DFT results

Pb₃Sn₃S₂Te₄ (space group No. 6), +0.5% [100] uniaxial strain by HSE06 -> distance from tin to the furthest atom in its first coordination sphere 3.544 Å